Formula	Symmetry	System	Method	Remark	Result
Nowotny–Juza LiZnP(110)/cubic ZnSe(110) heterojunction	-	-	r2SCAN+rVV10 with HSE06 band edges	-	VBO (film relative to the substrate) 0.904 eV; CBO (film relative to the substrate) 0.414 eV
BiGaSc6	#123	-	r2SCAN+rVV10	-	ρ_calc 5.09 g/cm3; energy relative to the most stable decomposition products 68 meV atom⁻¹; atomisation energy per atom 4.25 eV per atom; DOS at E_F 0.66 per eV per atom
B6Ta5	#65	(101) surface	r2SCAN	-	surface energy per unit area 3.06 J/m²
junction between Sn0.09375Ge0.90625 and Ge0.75Si0.25 on Ge0.75Si0.25(001)	-	-	HSE06 with spin–orbit coupling	-	CBO (second layer relative to the first layer) 0.0399 eV; VBO (first layer relative to the second layer) 0.456 eV; theoretical bandgap of the first layer 0.428 eV; theoretical bandgap of the second layer 0.925 eV
hexagonal MgB2(10-10) on top of tetragonal CuInSe2(101)	-	-	r2SCAN+rVV10	-	shortest nearest-neighbor distance across the interface 2.08 Å; interface dipole Δ -1.01 eV
Be2F8Hf	#126	-	r2SCAN0	-	theoretical smallest direct band-gap energy E_g,dir 10.43 eV; ρ_calc 4.46 g/cm3; energy relative to the most stable decomposition products 24 meV atom⁻¹
face-centered cubic Al(110) on top of trigonal Li2ZrF6(10-10)	-	-	r2SCAN+rVV10	-	shortest nearest-neighbor distance across the interface 2.72 Å; interface dipole Δ 0.608 eV
cubic GaSb(110) on top of rhombohedral NaScO2(10-14)	-	-	r2SCAN+rVV10	-	work of separation (WoS) 0.356 J/m²; shortest nearest-neighbor distance across the interface 1.93 Å; interface dipole Δ 1.37 eV
fcc Cu(111) on top of orthorhombic NbB(010), coincidence cell 3	-	-	r2SCAN+rVV10	-	work of separation (WoS) 3.71 J/m²; shortest nearest-neighbor distance across the interface 2.49 Å; junction contact potential 0.792 eV
t-ZrO2(001)/HfO2(010) (Pbca) heterojunction	-	-	r2SCAN+rVV10 with HSE06 band edges	-	VBO (film relative to the substrate) -0.211 eV; CBO (film relative to the substrate) -0.528 eV
GeW8	#148	-	r2SCAN	-	total magnetic moment per atom 0.00 μB per atom
cubic CdS(110)/2H delafossite AgAlO2(10-10) heterojunction	-	-	r2SCAN+rVV10 with HSE06 band edges	-	VBO (film relative to the substrate) 0.172 eV; CBO (film relative to the substrate) -0.594 eV
cubic RbF(100)/orthorhombic PdP2O6(210) heterojunction	-	-	r2SCAN+rVV10 with HSE06 band edges	-	VBO (film relative to the substrate) -1.62 eV; CBO (film relative to the substrate) 2.17 eV
In0.125Al0.3125Ga0.5625As/Ge on Ge(110)	-	-	HSE06 with spin–orbit coupling	this method failed a lab check: barrier for electrons	CBO (second layer relative to the first layer) -0.174 eV
P-3m1 SnS2(0001) on Cmcm Al2TiO5(010)	-	-	r2SCAN+rVV10 with HSE06 band edges	-	VBO (film relative to the substrate) 1.59 eV; CBO (film relative to the substrate) -0.849 eV
cubic BaMoO3(110) on top of cubic ThO2(110)	-	-	r2SCAN+rVV10	-	shortest nearest-neighbor distance across the interface 2.35 Å; interface dipole Δ 1.52 eV